Simulation summary

OFR2 gives Ni<sub>2</sub>TaAl<sub>3</sub> in Cmmm, No. 65 a ΔE<sub>f</sub> of -0.37 eV per atom.

r2SCAN+D3(BJ) gives ordered Al<sub>2</sub>Se<sub>1.5</sub>S<sub>1.5</sub> in Cm, No. 8 (+0.5% axial strain in the [001] direction) (remark: without LO-TO splitting) a highest optical phonon frequency at Γ of 513 cm-1.

CHGNet 0.3.0 (machine-learned potential) gives ordered InP<sub>0.5</sub>As<sub>0.25</sub>Sb<sub>0.25</sub> in P3m1, No. 156 (4 GPa) (remark: doubtful: it relaxed to a cell whose proportions differ from the given one's by over 8%) an average volume per atom of 26.8 Å³ per atom.

PET-OMat-S (machine-learned potential) predicts that Be<sub>3</sub>Zn<sub>2</sub>S<sub>5</sub> in R3m, No. 160 has a compression modulus of 81 GPa.

PBEsol predicts that CuTa<sub>2</sub>Sb<sub>3</sub> in P-4m2, No. 115 has an average volume per atom of 19.3 Å³ per atom.

r2SCAN+rVV10 predicts that ordered FrAuSe<sub>0.25</sub>S<sub>0.75</sub> in Imm2, No. 44 has a hole effective mass (harmonic mean over directions) of 0.896 m_0 and an E<sub>mix</sub> (ref. FrAuSe and FrAuS, both Cmcm) of 1.022 meV per atom.

PBEsol gives Rb<sub>3</sub>CdH<sub>5</sub> in I4/mcm, No. 140 (under biaxial strain of +2.4% in the (001) plane) a static dielectric constant ε<sub>0</sub> of 10.4.

r²SCAN gives VO (vanadium monoxide) in P4/nmm, No. 129 (shear strain of +0.75% between the [100] and [001] directions) (remark: without LO-TO splitting) a highest optical phonon frequency at Γ of 501 cm-1.

SCAN gives ordered Sc<sub>0.5</sub>Al<sub>0.5</sub>N in P4/mmm, No. 123 (under biaxial strain of +2.4% in the (001) plane) an average volume per atom of 10.3 Å³ per atom.

r²SCAN gives ordered Sc<sub>0.25</sub>In<sub>0.25</sub>Al<sub>0.5</sub>N in P-4m2, No. 115 (under biaxial strain of +0.8% in the (001) plane) a (001) out-of-plane strain of -1.027 %.

r²SCAN predicts that ordered ZrAl<sub>0.5</sub>In<sub>0.5</sub> in I4/mmm, No. 139 has a 300 K lattice-scattering resistivity in the basal plane of 15.74 μΩ·cm, a c-axis resistivity due to electron-phonon scattering at 300 K of 39.19 μΩ·cm, a λ<sub>ep</sub> of 0.388 and an electronic mean free path at T = 300 K of 7.375 nm.

PET-OMAD-S (machine-learned potential) predicts that RbKCsRhH<sub>6</sub> in P3m1, No. 156 has a lowest q = 0 optical phonon frequency ν<sub>opt</sub> (minus sign if imaginary) of 64.49 cm-1.

optB88-vdW predicts that LaYIn<sub>2</sub>S<sub>6</sub> in Pmn2<sub>1</sub>, No. 31 (remark: doubtful: it includes the strain energy of another functional's geometry) has a ΔE<sub>f</sub> of -1.52 eV per atom.

r2SCAN+SOC gives Ba2YO4 in I4/mmm an average volume per atom of 18.4 Å³ per atom.

PET-OMAD-S (machine-learned potential) predicts that AgAlSiTe2Se2 in C2 has a polycrystalline shear wave velocity of 1.944 km/s and a Debye temperature (elastic) of 215.0 K.

r²SCAN predicts that BaGaPO in P3m1, No. 156 has a ΔE<sub>f</sub> of -1.73 eV per atom.

HSE06+D3 predicts that I2Br in C2 (+2% uniaxial strain along [010]) (remark: doubtful: it relaxed to a cell whose proportions differ from the given one's by over 8%) has a calculated band-gap energy of 2.24 eV.

N12 gives Pb<sub>2</sub>CGe in P6<sub>3</sub>mc, No. 186 a lowest q = 0 optical phonon frequency ν<sub>opt</sub> (minus sign if imaginary) of 23.66 cm-1.

SevenNet-0 (machine-learned potential) predicts that Ga<sub>2</sub>Ge<sub>2</sub>O<sub>7</sub> in C2/m, No. 12 has an average volume per atom of 11.7 Å³ per atom.

LDA predicts that CdInAsS in R3m, No. 160 (cell parameters taken from CdInPS) has a calculated band-gap energy of 0.00 eV.

r2SCAN+rVV10 predicts that TlCl<sub>2</sub>Br in Cm, No. 8 (1.5 GPa) has an average volume per atom of 27.1 Å³ per atom.

HSE06 gives anti-CdI2-type dititanium oxide in P-3m1, No. 164 (-1% axial strain in the [1-100] direction) (remark: without LO-TO splitting) a highest optical phonon frequency at Γ of 508 cm-1.

AM05 gives Ta8AlGaGe2 in P422 a ΔE<sub>f</sub> of -0.30 eV per atom.

PET-OMAD-S (machine-learned potential) predicts that LaSi<sub>2</sub>Ge<sub>3</sub> in Imm2, No. 44 has a polycrystalline shear wave velocity of 2.846 km/s and a Debye temperature (elastic) of 350.0 K.

HSE06 predicts that ordered In<sub>0.25</sub>Ga<sub>0.5</sub>Al<sub>0.25</sub>Sb<sub>0.5</sub>As<sub>0.5</sub> in Cm, No. 8 has a ΔE<sub>f</sub> of -0.33 eV per atom.

PBEsol gives HgMg3S2Te2 in P3m1 a hole effective mass (harmonic mean over directions) of 0.228 m_0, a shear modulus (VRH average) of 13.78 GPa, an isotropic Young's modulus in the Voigt–Reuss–Hill (VRH) scheme of 37.40 GPa, a C<sub>11</sub> of 66.04 GPa and a C<sub>12</sub> of 37.17 GPa.

DD-RSH-CAM predicts that ordered CuZn<sub>0.5</sub>Cd<sub>0.5</sub>VO<sub>4</sub> in C2/m, No. 12 ((001)-plane biaxial strain: +4.5%, cell clamped out of plane) has a calculated band-gap energy of 3.41 eV.

MN12-SX predicts that Ba<sub>3</sub>Fe<sub>2</sub>PbO<sub>9</sub> in P-3m1, No. 164 (remark: not the ground state) has a calculated band-gap energy of 0.00 eV.

PET-OMAD-S (machine-learned potential) predicts that W3TiV2C6 in P3m1 has an average volume per atom of 9.7 Å³ per atom.

TM gives TiV4W in F-43m (+2% biaxial strain in the (001) plane) a DOS near E<sub>F</sub> (about ±0.2 eV) of 1.429 states/eV per atom, a strain energy E<sub>s</sub> of 6.196 meV per atom and an average in-plane normal stress (+ tensile, − compressive) of 3.507 GPa.

N12 gives HfMn<sub>3</sub>CuZn in R3m, No. 160 an average volume per atom of 12.8 Å³ per atom.

revPBE0 predicts that Ca<sub>3</sub>Hf<sub>2</sub>O<sub>7</sub> in I4/mmm, No. 139 has a lowest q = 0 optical phonon frequency ν<sub>opt</sub> (minus sign if imaginary) of -141.2 cm-1.